* BaSr3S4 (space group Cmmm), neutral V_S center (next to 2 Ba and 4 Sr), 48-atom supercell: r²SCAN (remark: doubtful: the moment doesn't fit the electron count, so bands are partly filled on this k-mesh) net spin magnetic moment per cell 0.750 μ_B, largest atomic spin magnetic moment 0.020 μ_B
* LiCN4H2O, B substituting for C in a sheet, 1 in 4: r²SCAN net spin magnetic moment per cell 1 μ_B, largest atomic spin magnetic moment 0.104 μ_B
* V2SiO5 (space group I41/amd), Zr_V center, 1 of 8 replaced: r2SCAN+D3(BJ)-ATM net spin magnetic moment per cell 15 μ_B, largest atomic spin magnetic moment 1.841 μ_B
* Ag3VS3Se (space group R3m), neutral Ag_i center, 32-atom supercell: PBEsol net spin magnetic moment per cell 1 μ_B, largest atomic spin magnetic moment 0.291 μ_B